DFT (r2SCAN) gives YLuPBiO8 [I-4m2] an enthalpy of formation of -2.61 eV per atom.